DFT results

| Compound | Case | Method | Remark | Energetically favoured charge state with E<sub>F</sub> at the top of the Al<sub>0.25</sub>Ga<sub>0.75</sub>N valence band [e] | Lowest-energy charge state with the Fermi level at the Al<sub>0.25</sub>Ga<sub>0.75</sub>N CBM [e] |
|---|---|---|---|---|---|
| an N vacancy near the interface of Al2O3 on Al0.25Ga0.75N(0001) | 4.0 Å into the Al0.25Ga0.75N from interface 1, the Ga face, (0001), of Al0.25Ga0.75N against Al2O3 | TASK | one site in one model; shallow levels aren't counted | 3 | -1 |
| Al on Si's site near the interface of SiO2 on the polar faces of Al0.25Ga0.75N | 5.7 Å into the amorphous SiO2 from interface 2, the N face, (000-1), of Al0.25Ga0.75N against SiO2, at a site bonded to 4 O | TASK | one site in one model; shallow levels aren't counted | 0.00 | -1 |